[PBEsol] Ga₂Cu₂NiPdZr₂ [P4̄m2], neutral point defect Va_Cu (8-fold site), 32 atoms per supercell, pure elements as reference: formation energy = -0.02 eV
[PBEsol] AlTi₃Mg₂S₈ [R3̄m], neutral point defect Va_S (next to 1 Al, 1 Mg and 2 Ti), 28 atoms per supercell, pure elements as reference: formation energy = 3.52 eV
[N12] Ir₉ZrSc₂ [P4/mmm], neutral point defect Va_Ir (site 1 of 4), 24 atoms per supercell, pure elements as reference (remark: doubtful: it includes the strain energy of another functional's geometry): formation energy = 2.85 eV
[PET-OMat-S (machine-learned potential)] GeSi₁₃ [C2], neutral point defect Va_Si (site 5 of 7), supercell size: 56 atoms, chemical potential limit: Ge-rich: formation energy = 3.56 eV
[LDA] Al₂S₃ [C2/m], neutral point defect Va_Al (6-fold site), supercell size: 60 atoms, chemical potential limit: Al-rich (remark: doubtful: it includes the strain energy of another functional's geometry): formation energy = 5.90 eV
[PBEsol] Ti₃ZrO₈ [P4̄m2], neutral point defect Tiᵢ, 48 atoms per supercell, pure elements as reference: formation energy = -0.26 eV
[MACE-MPA-0 (machine-learned potential)] Al₂CoRh [Fm3̄m], neutral point defect Rh_Co, 32 atoms per supercell, pure elements as reference: formation energy = -1.06 eV
[HSE06] ZnZr₄O₂ [P2₁/m], neutral point defect Va_Zr (16-fold site), 28 atoms per supercell, pure elements as reference (remark: doubtful: it includes the strain energy of another functional's geometry): formation energy = 2.21 eV
[mBEEF] InAg₂Rh [P4/mmm], neutral point defect Va_Ag, 32 atoms per supercell, pure elements as reference (remark: doubtful: it includes the strain energy of another functional's geometry): formation energy = 0.65 eV
[HSE06] Pt₃Cs₂S₄ [Fmmm], neutral point defect Va_S, 36 atoms per supercell, pure elements as reference: formation energy = 2.65 eV
[r²SCAN] Mo₂FeKO₈ [P3̄], neutral point defect Va_Mo, 36 atoms per supercell, pure elements as reference (remark: doubtful: two programs disagree under PBEsol): formation energy = 11.44 eV
[PBEsol] SrCo2GeN [Cmcm], neutral Co-on-Ge antisite, 30-atom cell, from the pure elements: formation energy = 2.61 eV
[r²SCAN] NaPSe₃ [P1̄], neutral point defect Va_Na, 30 atoms per supercell, pure elements as reference (remark: doubtful: it includes the strain energy of another functional's geometry): formation energy = 3.15 eV
[PET-OMat-S (machine-learned potential)] Ta3NbV2C6 [P4mm], neutral C vacancy (next to 1 Nb and 5 Ta), 48-atom cell, from the pure elements: formation energy = 0.18 eV
[r²SCAN] Ba2ScIrO6 [Fm-3m], neutral O vacancy, 30-atom cell, from the pure elements: formation energy = 3.82 eV
[vdW-DF2] PdIrLa₄Te₂ [P2/m], neutral point defect Cᵢ, 32 atoms per supercell, pure elements as reference (remark: doubtful: it includes the strain energy of another functional's geometry): formation energy = 1.81 eV
[SCAN+rVV10] Sc₈As₃Te₃Se [R3̄m], neutral point defect Va_Te, 30 atoms per supercell, pure elements as reference (remark: doubtful: it includes the strain energy of another functional's geometry): formation energy = 3.58 eV
[mBEEF] GaIn₄Te₃Se₂ [Cm], neutral point defect Va_Te (site 2 of 3), 30 atoms per supercell, pure elements as reference (remark: doubtful: it includes the strain energy of another functional's geometry): formation energy = 0.75 eV
[PBEsol] Ti₂ZrSe₆, neutral point defect Va_Ti in a sheet, 27 atoms per supercell, pure elements as reference: formation energy = 4.96 eV
[r²SCAN] MoVP₂ [P3̄m1], neutral point defect P_Mo, 36 atoms per supercell, pure elements as reference: formation energy = 3.81 eV
[PBEsol] Zn₃Cd₄Se₂Te₅ [R3m], neutral point defect Va_Zn (site 1 of 3), 42 atoms per supercell, pure elements as reference: formation energy = 2.21 eV
[PET-OMat-S (machine-learned potential)] Mn₆GeSi [P4/mmm], neutral point defect Si_Mn (next to 8 Mn and 4 Si), 32 atoms per supercell, pure elements as reference: formation energy = -0.26 eV
[HSE06] In7GaP4As4 [Pmm2], neutral In vacancy (site 2 of 4), 32-atom cell, from the pure elements (remark: doubtful: it includes the strain energy of another functional's geometry): formation energy = 4.89 eV
[HSE06] GaIn₂PAs₂ [P3m1], neutral point defect Ga_In (site 1 of 4), 48 atoms per supercell, pure elements as reference (remark: doubtful: it includes the strain energy of another functional's geometry): formation energy = -0.25 eV